optB88-vdW run on cubic BaZrO3 [Pm-3m], La substituting for Zr, 1 in 8 finished: net spin moment of the cell = 0.999 μB, largest spin moment on one atom = 0.122 μB
r2SCAN+D3(BJ) run on AgGaO2 [Pna21], P substituting for O (3-fold site), 1 in 16 finished: net spin moment of the cell = 1 μB, largest spin moment on one atom = 0.233 μB